Calculated properties

Calculations on a (100) slab of LaFeCN (space group P4/nmm) (film 9.0 angstroms in thickness) with DFT (PBEsol) yield a density of states within about 0.2 eV of the Fermi energy of 0.476 states/eV per atom.

With hybrid DFT (HSE06), we obtain for a (10-10) slab of PdNi3 (space group R-3m) (film 3.7 angstroms in thickness) a total magnetic moment per atom of 0.83 μB per atom.

Calculations on ReGaSi (space group P4/nmm) with hybrid DFT (HSE06) yield a calculated minimum direct band gap of 1.305 eV.

With DFT (r2SCAN), we obtain for the neutral In vacancy in InAsO4 (space group I4_1/amd) (cell size N_atoms = 36) (remark: doubtful) a calculated largest energy gap near the Fermi level of 1.109 eV and a calculated energy gap between occupied and unoccupied states of 0.653 eV.

Calculations on a (100) slab of Ni2InTe (space group Pbcm) (film 7.9 angstroms in thickness) with DFT (r2SCAN) yield a surface formation energy of 1.27 J/m2.

With hybrid DFT (HSE06), we obtain for a (010) slab of Rb2LiVS4 (space group Fddd) (film 16.3 angstroms in thickness) an average nearest-neighbor distance of 2.460 Å, a film thickness measured between the outermost atomic centers of 15.42 Å and a shortest interatomic distance of 2.113 Å.

With DFT (r2SCAN), we obtain for the neutral C vacancy (4-fold site) in GeSi4C4Sn (space group Cm) (cell size N_atoms = 30) a mean outward relaxation of the nearest neighbours around the defect of -0.043 Å and a maximum host-atom displacement of 0.370 Å.

Calculations on the neutral Ge vacancy (site 5 of 8) in Ge2Si (space group Pmm2) (cell size N_atoms = 48) with hybrid DFT (HSE06) yield a calculated energy gap between occupied and unoccupied states of 0.000 eV.

Calculations on YAu2Al3 (space group P6/mmm) with hybrid DFT (HSE06) yield a density of states within about 0.4 eV of the Fermi energy of 0.236 states/eV per atom.

Calculations on MoPd2Au2 (space group P-3m1) with DFT (LDA) yield a density of states within about 0.2 eV of the Fermi energy of 0.789 states/eV per atom.

With DFT (r2SCAN), we obtain for the neutral Au vacancy (12-fold site) in Au7AgGa2Sb2 (space group I4/mmm) (24-site supercell, all Δμ = 0 relative to the elemental phases) a ΔE_f of 0.58 eV.

Calculations on the (110) surface of CaYPt2 (space group P4/mmm) (4.9 Å film) with DFT (r2SCAN) yield a surface formation energy of 0.95 J/m2.

With hybrid DFT (HSE06), we obtain for Ga incorporated on the In sublattice (site 1 of 2) in Au12CuIn3 (space group P4/mmm) (1/6 substitution) a ΔE_sub of 0.32 eV.

With DFT (r2SCAN), we obtain for the neutral Ca vacancy (11-fold site) in Ca6NiAs2 (space group P-62m) (cell size N_atoms = 27) a mean outward relaxation of the nearest neighbours around the defect of -0.059 Å and a maximum host-atom displacement of 0.604 Å.

With hybrid DFT (HSE06), we obtain for LiCu3Cl4 (space group I-42m) a ΔH_f of -0.97 eV per atom.

With PET-OMat-S (machine-learned potential), we obtain for As substituting for Pt in A15 Mo3Pt (space group Pm-3n) (1 in 8) a ΔE_sub of 0.20 eV.

Calculations on a (110) slab of Pu (space group Fddd) (film 10.3 angstroms in thickness) with r2SCAN+SOC yield a workfunction of 3.47 eV.

With SevenNet-0 (machine-learned potential), we obtain for NaLiSeO4 (space group I-4) (remark: without LO-TO splitting) a highest optical phonon frequency at Γ of 812 cm⁻¹.

With rVV10, we obtain for Hf2TaS5Te (space group P1) a density of states within about 0.4 eV of the Fermi energy of 0.366 states/eV per atom.

With DFT (PBEsol), we obtain for a (101) slab of Rb2TeCl6 (space group I4/m) (film 17.7 angstroms in thickness) an E_vac − E_CBM of 3.57 eV.

With DFT (PBEsol), we obtain for W substituting for Mo (next to 4 Mo, 1 Ta and 3 Ti) in Ti3TaMo8 (space group Immm) (1 in 24) a density of states within about 0.4 eV of the Fermi energy of 0.757 states/eV per atom.

Calculations on a (100) slab of Y2ScGe2 (space group P4/mbm) (film 10.9 angstroms in thickness) with DFT (LDA) (remark: doubtful: it includes the strain energy of another functional's geometry) yield a surface formation energy of 1.72 J/m2.

Calculations on YScO3 (space group Imma) with r2SCAN-L yield a calculated largest energy gap near the Fermi level of 3.832 eV and a calculated energy gap between occupied and unoccupied states of 3.832 eV. In experiments on YScO3 (phase not stated), the band gap is 5.8 eV (film, co-sputtered on Ge).

With DFT (r2SCAN), we obtain for the neutral Ta vacancy in TaWCr2 (space group Fm-3m) (32-site supercell, all Δμ = 0 relative to the elemental phases) a ΔE_f of 4.95 eV.